First-principles data

Within DFT (r2SCAN), V$_{O}^{0}$ (site 1 of 4) in sigma-dinickel diphosphate (P2$_{1}$/c) (supercell size: 44 atoms, reference: pure elements) (remark: not the ground state) is found to have a defect formation enthalpy ΔH$_{f}$ of 4.00 eV.

Within DFT (r2SCAN), the (010) surface plane of bismuth orthotantalate (BiTaO$_{4}$) (Cm) (t$_{film}$ = 3.9 Å) is found to have an electron affinity (EA) of 3.26 eV.

Within r²SCAN+D3(BJ), VMoRu intermetallic (P4/nmm) is found to have a DOS near E$_{F}$ (about ±0.2 eV) of 0.659 states/eV per atom.

P$_{Sb}$ (4-fold site) in Ba$_{3}$Mg$_{2}$Cu$_{2}$Sb$_{4}$ (barium magnesium copper antimonide) (P$\bar{3}$m1) (1 out of 16) was studied in r²SCAN+D3(BJ)-ATM, where its calculated max. energy gap near E$_{F}$ equals 0.330 eV and its calculated energy gap between occupied and unoccupied states equals 0.330 eV.